Simulation summary

* single Bi adatom on a free-standing pristine 1H-MoTe2 monolayer: RPBE on r2SCAN+rVV10 geometries (remark: the same calculation in r2SCAN+rVV10 missed its lab check) −ΔE_ads at the most stable site, relative to the free atom 0.00 eV, E_TS (through-sheet penetration, free atom = 0) 1.50 eV
* substitutional Al on Ru sites at the RuAl(110)/3C-SiC(111) interface (Si-terminated SiC), one antisite atom per 1.64 nm², 13:20 coincidence of surface cells, 16.1° rotation, SiC strained by 0.8% and -1.3%: r²SCAN (remark: not checked against measurements; an idealized interface, with no sites tried inside the SiC; the host has moments that may be an artifact) E_seg^FS, antisite from bulk RuAl to the RuAl fracture surface (negative = binding) -1.12 eV
* am-Al2O3 with a surface F concentration of 7.2 at./nm², surface Al atom (bonded to 2 F and 3 O; 1.5 Å below the surface's top heavy atom): r2SCAN on r2SCAN+rVV10 geometries (remark: one small patch, and a learned potential made the glass; the surface is metastable, as it has a lower form) atoms-in-molecules (AIM) charge on Al in the ground state 2.52 e, Bader charge on Al in the core-hole state, including the charge of the hole 2.98 e
* a-SiO2 (4.1 OH/nm²), reaction O-H* + MoO2Cl2 → O-MoO2Cl* + HCl at a full inhibitor layer of aniline (bound by aniline + OH* → C6H6N* + H2O; 3.4 per nm²), supercell area of 1.45 nm²: r2SCAN+rVV10 (remark: one patch of a glass that a learned potential made; the slab has a lower form) H–Cl distance between the reacting atoms in the transition state 1.42 angstrom, Mo–O distance between the reacting atoms in the transition state 2.16 angstrom, O–H distance between the reacting atoms in the transition state 1.46 angstrom, Mo–Cl distance between the reacting atoms in the transition state 2.71 angstrom
* amorphous InGaZnO_x (In/Ga/Zn molar ratio 1/3/6), O atom (bonded to 4 Zn; 2.92 Å from the defect) at interstitial H (charge -1; as H on metal; nearest metals Zn at 1.6 Å, Zn at 1.7 Å, Ga at 2.3 Å, Zn at 2.9 Å and Zn at 3.0 Å): HSE06 on r2SCAN geometries (remark: such values missed their lab check; a learned potential made the glass; usually not the lowest form at this charge) ¹⁷O QCC (C_Q) -1.36 MHz
* reaction Sc(Me-amd)Cp2(g) + Al(N(CH3)2)3(g) → ScAl(s) + 3 CH3NCH2(g) + 6 C2H2(g) + 2 HCN(g) + 4 H2(g), Me-amd: N,N'-dimethylacetamidinate: optB88-vdW//rev-vdW-DF2 (remark: this method missed its lab check, putting depositions too far uphill) ΔE_el for the reaction 24.17 eV, free energy change of the reaction at 200 °C, 1 bar of each gas 12.89 eV, free energy change of the reaction at 300 °C, 1 bar of each gas 10.91 eV, free energy change of the reaction at 400 °C, 1 bar of each gas 8.91 eV
* hydroxylated anatase-phase TiO2(001), 4.7 terminal OH per nm², after adsorbing 3.1 HF per nm², reaction HF(g) → HF(surface, split or whole), cell area 1.28 nm²: RPBE//r2SCAN+rVV10 (remark: not checked against measurements) cumulative average reaction energy up to this coverage, starting from zero -0.78 eV, incremental reaction energy, averaged from 1.6 per nm² up to this coverage -0.95 eV
* Ca4Ti3O10 in P2_1/c: LDA (remark: the same calculation in r2SCAN+rVV10 missed its lab check; the Ruddlesden-Popper cell can't hold tilts that may lower it) low-frequency dielectric constant (at 0 K) 81
* the Al vacancy on fcc Al(311), in a larger cell of 132 sites, ideal cut: r²SCAN (remark: not checked against measurements) formation energy with respect to the bulk 0.25 eV
* an adatom of Ni on free-standing monolayer 1T-PtSe2: r2SCAN+rVV10 (remark: such values missed their lab check) (2+/1+) defect level above the top of the valence band -0.61 eV, (2+/1+) defect level below the bottom of the conduction band 2.18 eV, (+2/+1) charge transition level relative to the vacuum level -6.56 eV, (1+/0) defect level above the top of the valence band 0.52 eV, (1+/0) defect level below the bottom of the conduction band 1.05 eV, (+1/0) charge transition level relative to the vacuum level -5.43 eV
* conversion of Al(CH3CH(CH2)CH3)2* and Ti(CH3)Cl3* to Al(CH3CH(CH2)CH3)2Cl* and Ti(CH3)Cl2* on aluminum-terminated γ-TiAl(110): RPBE//rev-vdW-DF2 (remark: only an estimate, as no saddle converged) activation energy relative to the separately adsorbed reactants 0.58 eV
* zirconium mononitride in Fm-3m, Mn-on-Zr substitution, rich limits from the elemental reference phases or the onset of spontaneous vacancy formation, neglecting secondary compound phases: r²SCAN (remark: not checked against measurements) defect formation energy of dissolved Mn, Zr-rich chemical potentials, bulk Mn reference 2.12 eV, defect formation energy of dissolved Mn, N-rich chemical potentials, bulk Mn reference -0.10 eV
* reaction Sc(MeCp)3(g) + 3 Al(CH3)3(g) → Al3Sc(s) + 3 cyclo[C(CH2)CHCHCHCH](g) + 9/2 C2H4(g) + 6 H2(g): optB88-vdW//rev-vdW-DF2 (remark: this method missed its lab check, putting depositions too far uphill) ΔE_el for the reaction 10.32 eV, free energy change of the reaction at 200 °C, 1 bar of each gas 3.94 eV, free energy change of the reaction at 300 °C, 1 bar of each gas 2.86 eV, free energy change of the reaction at 400 °C, 1 bar of each gas 1.78 eV
* pristine Ru(0001), tricarbonyl(2,3-dimethylbutadiene)ruthenium adsorbed on a full inhibitor layer of acetylacetone (enol) (bound by Hacac → C5H7O2* + ½ H2; 2.5 per nm²), less one molecule per cell,, supercell area of 1.57 nm²: rev-vdW-DF2//r2SCAN+rVV10 (remark: not checked against measurements; it binds more strongly between the inhibitors; the inhibitors move aside, over an unknown barrier) molecular adsorption energy (negative if bound) -0.69 eV
* beta-Ga2O3 (C2/m) containing 3.2×10²¹ tantalum atoms per cubic centimeter in place of 8.33% of its gallium atoms, periodic supercell, dopant charge state q = 0, site next to 6 O, undoped r2SCAN cell parameters, SOC not included: HSE06 on r2SCAN geometries (remark: not checked against measurements; dopant states pin the Fermi level, so the carrier count is an estimate) mean energy of the second-lowest majority-spin Ta d level in the conduction band (above the valence band edge) 6.52 eV, bottom of the second-lowest majority-spin Ta d level in the conduction band (above the valence band edge) 6.48 eV, top of the second-lowest majority-spin Ta d level in the conduction band (above the valence band edge) 6.60 eV, filling of the second-lowest majority-spin Ta d level in the conduction band 0.0 %, share on Ta of the second-lowest majority-spin Ta d level in the conduction band 72 %
* tritantalum pentanitride in Cmcm, Si at an interstitial site, at Δμ(Si) = -1.62 eV vs. the element: r2SCAN with HSE06 band edges (remark: a lower state may be missing; not checked against measurements) defect formation energy at the valence band maximum (q = +4) -4.42 eV, defect formation energy at the valence band maximum (q = +2) -0.17 eV, formation energy with the Fermi level at midgap 0.12 eV
* H interstitial defect in amorphous InGaZnO4, simulation cell of 168 atoms, sample ID 5: HSE06 (remark: a learned potential made the glass; the activation energy is too high, to judge by measurements) long-range migration enthalpy E_m from the ground-state site, q = +1 1.32 eV
* appearance of Te⁺ from gas-phase TeF under electron impact (co-products: F + 2 e⁻): CCSD(T)//ωB97X-D3(BJ) (remark: not checked against measurements) E_th (thermochemical, 0 K) 12.33 eV
* MoBr2 bound to the silicon-terminated (10-11) face of hexagonal-phase MoSi2: rev-vdW-DF2 (remark: some starts fell apart, so it may be short-lived) net QTAIM charge on the adsorbate -0.61 e, work-function difference between the surface with and without the adsorbate, one adsorbate per 1.07 nm² 0.18 eV, wavenumber of the stiffest harmonic adsorbate mode 289 1/cm
* gas-phase reaction AsMe2(NEtMe) → AsMe2 + NEtMe: ωB97M-V//PBE0-D3(BJ) (remark: not checked against measurements) bond dissociation energy at 298 K (as an enthalpy) 234.1 kJ mol⁻¹, ΔG_r at 298 K and 1 bar 176 kJ mol⁻¹, ΔG_r at 500 K and 1 bar 136 kJ mol⁻¹, ΔG_r at 700 K and 1 bar 98 kJ mol⁻¹
* amorphous In-Ga-Zn oxide (In:Ga:Zn = 2:3:1), O atom (bonded to 2 In and 2 Zn; 3.77 Å from the defect) at an O vacancy holding two H (charge +2; as one H on metal and a hydroxyl; the missing O was bonded to 2 In, 1 Ga and 1 Zn; nearest metals Ga at 1.8 Å, In at 2.2 Å, Zn at 2.5 Å, In at 2.5 Å and In at 3.6 Å): r²SCAN (remark: such values missed their lab check; a learned potential made the glass) ¹⁷O QCC (C_Q) -1.43 MHz, asymmetry parameter of the nuclear quadrupole interaction 0.49
* Ga2O3 with an amorphous structure, Ga atom (neighbours O at 1.91, 1.91, 1.93 and 2.00 Å; nearest metal Ga at 2.92 Å; 1.89 Å from the defect) with the most spin in its sphere at an O vacancy (charge +1; the missing O was bonded to 3 Ga; nearest metals Ga at 1.7 Å, Ga at 1.9 Å, Ga at 2.4 Å, Ga at 3.3 Å and Ga at 3.6 Å): LAK on r2SCAN geometries (remark: not checked against measurements; a learned potential made the glass; the isotropic part lacks core polarization; this form is never the stable one in HSE06) ⁶⁹Ga isotropic hyperfine coupling constant 1100 MHz, smallest-magnitude principal value of the ⁶⁹Ga hyperfine tensor 1062 MHz, intermediate-magnitude ⁶⁹Ga A-tensor principal component 1063 MHz, gallium-69 principal hyperfine parameter A of largest magnitude 1177 MHz
* elementary step Al(CH3)2Cl* + TiI4* → Al(CH3)2ClI* + TiI3* on Al-terminated Al3Ti(110): harmonic transition-state theory on r2SCAN+rVV10//rev-vdW-DF2 (remark: the same calculation in rev-vdW-DF2 missed its lab check on barriers; close to its periodic image, so may depend on the cell's size; only an estimate, as no saddle converged) log10 of the reverse rate coefficient in s⁻¹ per surface site at 300 °C, for unit coverages of the reacting species 11.3
* the reaction TaHBr4* + H* → TaBr4* + H2* on Al-terminated Al3Ta(110): RPBE//rev-vdW-DF2 activation energy relative to the separately adsorbed reactants 1.21 eV
* monoclinic (P21/c) Hf0.5Zr0.5O2 with Ti on 6.25% of the cation sites, clamped to the polar phase's (111) plane at +1% biaxial strain, in its own lowest orientation, one quasi-random Hf15Zr15Ti2O64 cell: PBEsol (remark: not checked against measurements) energy difference from the polar Pca2_1 film, E − E_film(Pca2_1) 12.2 meV per formula unit
* hydrogen-free a-SiOC containing 9 at.% carbon (Si42C10O64 cell), reaction Si-O + HCl → Si-Cl + H-O of one molecule with one Si-O bond, at one 1.68 Å bond picked for a low product, with the attacked Si bonded to 3 O and 1 C, and the leaving O to 2 Si at an angle of 125° to the bond, at the transition state: r2SCAN+rVV10 (remark: the glass is a bond-switching model) wavenumber of the imaginary mode with the remaining glass immobilised 221 1/cm, r(Si_attacked–O_leaving) 1.87 angstrom, Si···Cl separation of the attacked centre and the guest molecule's Cl 2.73 angstrom, interatomic distance between the reacting molecule's Cl and the migrating H 1.60 angstrom, O···H distance (leaving atom to transferred atom) 1.15 angstrom
* splitting of CH2CHCH2* into CH2CH* and CH2* on the NiSi2(111) surface with silicon as the outermost layer: harmonic transition-state theory on optB88-vdW//rev-vdW-DF2 (remark: the same calculation in rev-vdW-DF2 missed its lab check on barriers) log10 k_f(200 °C) in s⁻¹ -5.1, log10 k_f(300 °C) in s⁻¹ -1.8, log10 k_f(400 °C) in s⁻¹ 0.6, log10 of the reverse rate coefficient in s⁻¹ per surface site at 300 °C, for unit coverages of the reacting species 2.6
* gas-phase ion-pair formation e⁻ + Ti(NMe2)4 → Ti(NMe2)3⁺ + NMe2⁻ + e⁻: PBE0-D3(BJ)//ωB97X-D3(BJ) (remark: not checked against measurements) E_th (thermochemical, 0 K) 8.46 eV
* bare Co(0001), ordered monolayer of the phosphonic acid C11H25O4P (R-PO(OH)2 → RPO3H* + ½ H2, R = 11-hydroxyundecyl): optB88-vdW on rev-vdW-DF2 geometries (remark: this kind of calculation missed its lab check) grafting density giving the lowest per-molecule energy (of 3.17, 3.81 and 4.76) 4.76 molecules/nm²
* hafnium orthosilicate in I4_1/amd, F at an interstitial site: HSE06 (remark: a lower state may be missing; the host's gap may be too narrow; this method missed its lab check) (2+/1+) defect level above the top of the valence band 0.81 eV, (2+/1+) defect level below the bottom of the conduction band 6.41 eV, (1+/1-) defect level above the top of the valence band 2.19 eV, (1+/1-) defect level below the bottom of the conduction band 5.02 eV
* amorphous InGaZnO_x (In/Ga/Zn molar ratio 3/1/1), O atom (neighbours Ga at 1.85 Å (which has 3 O), Ga at 1.89 Å (4 O), In at 2.24 Å (4 O); 2.6 Å from the defect) at an O vacancy holding one H (charge 0; as H on metal; the missing O was bonded to 2 In, 1 Ga and 1 Zn; nearest metals In at 2.0 Å, In at 2.1 Å, In at 2.5 Å, Zn at 2.6 Å and Ga at 3.2 Å): LAK on r2SCAN geometries (remark: not checked against measurements; a learned potential made the glass; this form is never the stable one in HSE06) isotropic hyperfine interaction constant of the ¹⁷O nucleus -54.5 MHz, smallest-magnitude principal component of the oxygen-17 hyperfine interaction -45.8 MHz, ¹⁷O hyperfine tensor eigenvalue of second-largest magnitude -46.3 MHz, largest-magnitude principal component of the oxygen-17 hyperfine interaction -71.5 MHz
* gas-phase dipolar dissociation e⁻ + VI → V⁺ + I⁻ + e⁻: CCSD(T)//ωB97X-D3(BJ) (remark: not checked against measurements) E_th (thermochemical, 0 K) 6.71 eV